Simulation summary

PBEsol ΔSCF on r2SCAN+rVV10 geometries gives a surface Rh atom (bonded to 9 Rh, and to Cl of the adsorbate; level with the adsorbate-free surface's top heavy atom; one of 3 alike) beside reacted HCl (split into Cl (on Rh) and H (on Rh)) on bare Rh(111) (coverage 1.01 per nm²) (remark: other products may be lower) a core-level Rh 3d5/2 binding energy (from the Fermi level, calibrated to one measured line) of 306.89 eV and a core-level Rh 3d5/2 binding-energy shift (relative to the substrate's own line) of -0.33 eV.